DFT results

gaseous bis(ethylcyclopentadienyl)magnesium (Mg(EtCp)2), Mg atom (bonded to 10 C), free molecule / r2SCAN on r2SCAN+rVV10 geometries / ground-state QTAIM charge of Mg: 1.65 e / final-state partial charge on Mg from Bader analysis, including the charge of the core hole: 2.08 e
an extra Mg atom in fluorosilicate glass (SiOF) with 7% F, charge +2, mean over cells / DFT (r2SCAN) (remark: the glass is a bond-switching model) / Bader net charge qB of Mg at the initial site of the migration path: 1.80 e / net magnetic moment (spin) before the hop: 0 μ_B / shortest interatomic distance to Mg in the initial state of migration: 2.00 Å / deformation energy of the glass, initial site of the hop: 1.97 eV
bare (110)-oriented molybdenum surface, Mg atom (bonded to 2 C, and to 4 Mo of the surface) of intact adsorbed MgCp2, adsorbed at a surface density of 0.89 × 10¹⁴ per cm² / r2SCAN on r2SCAN+rVV10 geometries (remark: partly dissociated, with a bond stretched by over 18%) / ground-state QTAIM charge of Mg: 1.52 e / final-state partial charge on Mg from Bader analysis, including the charge of the core hole: 1.15 e / adsorbate Bader electron gain in the core-hole state (overstates charge transfer): 1.36
TiSi2 in Fddd, Mg migration by the vacancy mechanism, on Si's site, paired with a vacancy of Si, axes a < b < c / DFT (r2SCAN) / Bader charge on Mg at the saddle point: 1.53 e / local magnetic moment on Mg in the transition state: 0.0 μ_B / saddle-point relaxation volume: 9.6 Å3 / shortest Mg-Si interatomic distance at the saddle point: 2.60 Å / shortest Mg-Ti interatomic distance at the saddle point: 2.66 Å
MgO, Sn incorporated on the Mg sublattice (Sn_Mg), charge 0, atom: Mg with 6 O at 1.97 to 2.12 Å, 4.3 Å from the defect / DFT (r2SCAN) / Mg Bader charge q (ground state): 1.66 e / Bader charge difference Δq of Mg (defective minus pristine crystal): -0.01 e
additional magnesium atom in the amorphous TaC matrix, geometry-optimized from the largest cavities, site average / DFT (r2SCAN) (remark: a learned potential made the glass) / Bader effective charge of Mg at the easiest hop's saddle, positive for electron loss: 1.61 e / atomic volume of Mg from Bader analysis, saddle point of the easiest hop: 5.6 Å3 / atomic magnetic moment of Mg at the saddle of the minimum-barrier hop: 0.0 μ_B / nearest-neighbor distance of Mg at the saddle point of the lowest-barrier hop: 2.10 Å
single Mg adatom on free-standing graphene containing a reconstructed V2(555-777) divacancy, at its adsorption site / r2SCAN+rVV10 / Mg Bader charge: 1.03 e / Hirshfeld moment on Mg: 0.74 μ_B / total magnetic moment: 0.86 μ_B / minimum Mg–C separation: 2.43 Å
orthorhombic NiSi in Pnma, Mg incorporated on the Ni sublattice (Mg_Ni) / DFT (r2SCAN) / net Bader charge of magnesium: 1.59 e / Mg site moment, m(Mg): 0.0 μ_B / trace of the relaxation volume tensor: 10.3 Å3 / nearest Mg–Si separation: 2.45 Å / nearest Mg–Ni separation: 2.58 Å
cubic AlRu in Pm3̄m, vacancy-mediated Mg diffusion, Al-site substitutional–vacancy pair, vacancy also on the Al site / DFT (r2SCAN) (remark: a structure wasn't relaxed in its final electronic state) / Bader charge on Mg at the saddle point: 1.59 e / local magnetic moment on Mg in the transition state: 0.0 μ_B / saddle-point relaxation volume: 4.5 Å3 / shortest Mg-Ru interatomic distance at the saddle point: 2.62 Å / shortest Mg-Al interatomic distance at the saddle point: 2.93 Å
clean CoSi₂(111) with the surface stacking sequence Si/Co/Si, Mg atom (bonded to 3 C, and to Co and Si of the surface) of intact adsorbed MgCp2, adsorbed at a surface density of 0.91 × 10¹⁴ per cm² / r2SCAN on r2SCAN+rVV10 geometries (remark: partly dissociated, with a bond stretched by over 18%) / ground-state QTAIM charge of Mg: 1.57 e / final-state partial charge on Mg from Bader analysis, including the charge of the core hole: 1.45 e / adsorbate Bader electron gain in the core-hole state (overstates charge transfer): 1.06
monoclinic ordered Hf₀.₅Zr₀.₅O₂ in Pc, Mg–vacancy complex (Mg_Hf–V_O), polar orthorhombic phase, Hf and Zr in alternate (001) planes, charge 0, on the O site with 2 Hf at 2.04 to 2.13 Å and 1 Zr at 2.17 Å, atom: Mg with 6 O at 2.04 to 2.42 Å, part of the defect / DFT (r2SCAN) / Mg Bader charge q (ground state): 1.70 e
one Mg atom on free-standing monolayer h-BN with a divacancy, where it lands / r2SCAN+rVV10 / Mg Bader charge: 1.67 e / Hirshfeld moment on Mg: 0.00 μ_B / total magnetic moment: 0 μ_B / minimum Mg–N separation: 1.89 Å / minimum Mg–B separation: 2.43 Å
Cu in Fm-3m, cleavage through a sheet of Mg on Cu sites in the (111) plane, 4.52 Mg per nm² or 1 per 4 primitive cells of the plane, neutral cell, cut between atomic planes 2.06 Å apart, with Mg on the relaxed surface after cleaving / DFT (r2SCAN) / net Bader charge of magnesium: 1.41 e / nearest Mg–Cu separation: 2.618 Å / Mg height above the topmost host atom: 0.68 Å
added Mg atom in a-SiCN:H (H content 39 at.%), q = 0 e, averaged over the simulation cells / DFT (r2SCAN) (remark: the glass is a bond-switching model) / Bader net charge qB of Mg at the initial site of the migration path: 1.67 e / net magnetic moment (spin) before the hop: 0 μ_B / shortest interatomic distance to Mg in the initial state of migration: 1.90 Å / deformation energy of the glass, initial site of the hop: 4.64 eV
cubic Ru in Fm3̄m, Mg_Ru at the ISF on the (111) plane / r2SCAN (VASP) / QTAIM charge of Mg in the site adjacent to the fault plane: 1.5 e / closest magnesium–ruthenium contact at the position nearest the plane of the fault: 2.698 Å / off-center displacement of Mg at the site closest to the fault plane: 0.08 Å / magnesium Bader net charge away from the fault (bulk-like site): 1.5 e / distance from Mg to its nearest Ru neighbor in the bulk-like region far from the fault: 2.741 Å / off-site shift Δr(Mg) at a site remote from the fault: 0.00 Å
additional magnesium atom in the amorphous TiN matrix, geometry-optimized from the largest cavities, site average / DFT (r2SCAN) (remark: a learned potential made the glass) / Bader effective charge of Mg at the easiest hop's saddle, positive for electron loss: 1.64 e / atomic volume of Mg from Bader analysis, saddle point of the easiest hop: 5.3 Å3 / atomic magnetic moment of Mg at the saddle of the minimum-barrier hop: 0.0 μ_B / nearest-neighbor distance of Mg at the saddle point of the lowest-barrier hop: 2.04 Å
monoclinic ZnGaInO₄ in P2/m, Mg–Sn complex (Mg_Zn–Sn_In), Ga and Zn ordered in rows, charge +1, on the In site with 6 O at 2.17 to 2.23 Å, atom: Mg with 5 O at 1.96 to 2.19 Å, part of the defect / DFT (r2SCAN) / Mg Bader charge q (ground state): 1.67 e
cubic GaAs in F4̄3m, Mg replacing Ga at the coherent twin interface with (111) twin plane, ortho-twin, in the -1 charge state / r2SCAN (VASP) / QTAIM charge of Mg in the site adjacent to the fault plane: 1.5 e / closest magnesium–arsenic contact at the position nearest the plane of the fault: 2.538 Å / off-center displacement of Mg at the site closest to the fault plane: 0.02 Å / magnesium Bader net charge away from the fault (bulk-like site): 1.5 e / distance from Mg to its nearest As neighbor in the bulk-like region far from the fault: 2.534 Å / off-site shift Δr(Mg) at a site remote from the fault: 0.00 Å
additional magnesium atom in the amorphous Ta₅₀N₃₂O₁₈ matrix, geometry-optimized from the largest cavities, site average / DFT (r2SCAN) (remark: a learned potential made the glass) / Bader effective charge of Mg at the easiest hop's saddle, positive for electron loss: 1.73 e / atomic volume of Mg from Bader analysis, saddle point of the easiest hop: 5.8 Å3 / atomic magnetic moment of Mg at the saddle of the minimum-barrier hop: 0.0 μ_B / nearest-neighbor distance of Mg at the saddle point of the lowest-barrier hop: 1.94 Å
single Mg atom on freestanding monolayer 1H-MoSe₂ with a V_Mo defect, at its adsorption site / r2SCAN+rVV10 / Mg Bader charge: 1.67 e / Hirshfeld moment on Mg: 0.04 μ_B / total magnetic moment: 2 μ_B / minimum Mg–Se separation: 2.62 Å
one Mg atom on free-standing monolayer 1H-WSe2 with one W vacancy, where it lands from above / r2SCAN+rVV10 / Mg Bader charge: 1.67 e / Hirshfeld moment on Mg: 0.04 μ_B / total magnetic moment: 2 μ_B / minimum Mg–Se separation: 2.60 Å
single Mg impurity in porous organosilicate glass (SiCOH) with methyl groups numbering two-thirds of the Si atoms, q = 0, ensemble mean over amorphous models, lowest-energy site in each / DFT (r2SCAN) (remark: the glass is a bond-switching model) / Mg Bader charge: 1.69 e / total magnetic moment: 0 μ_B
cubic Al in Fm3̄m, substitutional Mg atom (Mg_Al), 108-atom host supercell / DFT (r2SCAN) / net Bader charge of magnesium: 1.50 e / nearest Mg–Al separation: 2.85 Å / off-centre shift of magnesium relative to its lattice site: 0.00 Å / nearest-neighbour coordination of magnesium: 12 / trace of the relaxation volume tensor: 4.7 Å3 / isotropic part of the elastic dipole tensor: 2.7 eV
additional magnesium atom in the amorphous SiO₂ matrix, q = +2 e, averaged over the simulation cells / DFT (r2SCAN) (remark: a learned potential made the glass) / Mg Bader charge, transition-state configuration of migration: 1.79 e / N↑ − N↓ at the saddle point of migration: 0 μ_B / minimum Mg–neighbour separation at the saddle point of the migration path: 1.95 Å / transition-state strain energy of the glass matrix for migration: 2.24 eV